Simulation summary

Calculations on Ca3 O4 Sr1 (P4̄3m) with GGA-PBEsol yield a transverse elastic wave velocity in the polycrystal of 2.413 km s⁻¹ and a Debye temperature derived from elastic moduli of 308.4 K.
Calculations on Al6 Cu1 Ir2 (P3̄m1) with rVV10 yield an E_form of -0.53 eV per atom.
Calculations on S2 Te3 Zn5 (I4̄m2) with HSE yield a theoretical E_g^dir of 2.157 eV.
With GGA-PBEsol, we obtain for Hg1 Se5 Sn4 (I4/m) a V/N of 25.6 Å3/atom.
Calculations on Fe2Ga2S5 (P-3m1) (+1.2% uniaxial strain along [11-20]) with r2SCAN+rVV10 (remark: not the ground state; without LO-TO splitting) yield a highest Γ-point phonon frequency of 436 1/cm.
With WC, we obtain for TiSiO4 (Cmmm) an electron band mass of 0.83 m0.
Calculations on SrCa2PbSe4 (P2/m) with r²SCAN yield a relative permittivity ε_r (electronic contribution, averaged over directions) of 6.199 and a zero-frequency electronic refractive index (directional average) of 2.490.
Calculations on Ac1 K2 Lu1 Se4 (P2/m) with GGA-PBEsol yield a V/N of 30.3 Å3/atom.
With r2SCAN+SOC, we obtain for HfNb3CN3 (P3m1) an average DOS within approximately ±0.2 eV of the Fermi level of 0.395 states/eV per atom.
Calculations on Al2 Ge1 Se1 (I4̄2d) ((001) biaxial strain, ε = +3%) with GGA-PBEsol yield a strain energy E_s of 11.06 meV per atom and an avg. in-plane stress (+ = tension) of 2.412 GPa.
Calculations on Ga1 I4 In3 Te4 (P1) with r2SCAN+D3(BJ) yield an E_form of -0.63 eV per atom.
With B3PW91, we obtain for As1 B1 Ga1 N1 (P6̄m2) (+1% (0001) biaxial strain, out-of-plane dimension fixed) a theoretical E_g^dir of 1.084 eV.
Calculations on infinite-layer LaNiO₂ ((001) biaxial strain, ε = -1.6%) with GGA-PBEsol yield an ε_⊥ (normal to the (001) plane) of 1.129 %.
Calculations on Cu1 In1 Ni2 (P4/mmm) (in the unit cell of Pd₂CuIn) with r²SCAN yield an average DOS within approximately ±0.2 eV of the Fermi level of 0.439 states/eV per atom, an average v_F of 3.841 10⁵ m/s and a largest on-site spin moment of 0.000 μB.
With PET-MAD-S 1.6 (machine-learned potential), we obtain for As1 Mo1 N1 (C2/m) (remark: without LO-TO splitting) a highest Γ-point phonon frequency of 641 1/cm.
With rVV10, we obtain for Hf2SnSe6 (P-3m1) (+1.5% biaxial strain in the (0001) plane) a strain energy E_s of 4.433 meV per atom and an avg. in-plane stress (+ = tension) of 1.761 GPa.
With DSH, we obtain for Au1 Br1 S1 (P1̄) a theoretical band gap of 1.04 eV.
With RPA@r2SCAN, we obtain for Ga1 Ir2 Zn1 (P4/mmm) an E_form of -0.39 eV per atom.
With MS-PBEl, we obtain for Ag1 Fe2 Ni3 (P4/mmm) a magnetization M of 1.25 Bohr magnetons per atom.
With GGA-PBEsol, we obtain for Ta4 W1 (I4/m) an average DOS within approximately ±0.2 eV of the Fermi level of 1.052 states/eV per atom.
With GGA-PBEsol, we obtain for Pb4 S1 Se2 Te1 (P4mm) a V/N of 29.3 Å3/atom.
With revTPSS, we obtain for As1 Bi1 Hf4 Sb2 Ti4 (Amm2) an average DOS within approximately ±0.4 eV of the Fermi level of 0.674 states/eV per atom.
With HSE, we obtain for Br6 Cs2 Li1 Rh1 (P3̄m1) a V/N of 33.1 Å3/atom.
Calculations on Ca2 S1 Se1 (R3m) with DD-PBE0 yield a theoretical band gap of 3.39 eV.
Calculations on Au2 Nb3 (I4/mmm) with r²SCAN yield a phonon-limited in-plane resistivity ρ_ab at 300 K of 26.50 μΩ·cm, a phonon-induced electrical resistivity in the c direction at 300 K of 38.16 μΩ·cm, an electron-phonon coupling constant λ of 0.506 and a conduction-electron mean free path at 300 K of 5.022 nm.
Calculations on Au1 Hf1 In1 (Cmcm) with r²SCAN yield a density ρ of 12.63 g cm⁻³, a mean nearest-neighbour distance of 2.906 Å, a unit cell dimension a of 3.426 Å, a unit-cell parameter b of 22.14 Å, a c-axis lattice parameter of 3.400 Å and a shortest Au–X distance (X any atom) of 2.855 Å.
Calculations on HfTiRuZn (I4/mmm) with PET-MAD-S 1.6 (machine-learned potential) (remark: without LO-TO splitting) yield a highest Γ-point phonon frequency of 242 1/cm.
Calculations on ZnO (P63/m) with evGW0@PBEsol yield a theoretical band gap of 2.97 eV. In experiments on ZnO (wurtzite, P63mc), the band gap is 3.37 eV (bulk).
Calculations on Bi1 In1 S3 (P2₁/m) ((010) biaxial strain, ε = +0.8%) with GGA-PBEsol (remark: without LO-TO splitting) yield a highest Γ-point phonon frequency of 289 1/cm.
With MACE-MPA-0 (machine-learned potential), we obtain for Se1 Si1 Y2 (I4₁/amd) an elastic stiffness c44 of 28.54 GPa, a ν (Hill average) of 0.229, an isotropic aggregate V_P of 5.135 km s⁻¹, a transverse elastic wave velocity in the polycrystal of 3.045 km s⁻¹ and a Debye temperature derived from elastic moduli of 344.2 K.
With CAM-B3LYP, we obtain for ilmenite-type zinc metatitanate a V/N of 10.3 Å3/atom.
Calculations on Al1 As3 Ga2 (I4̄m2) (1 GPa) with GFN1-xTB (tight binding) yield a V/N of 22.8 Å3/atom.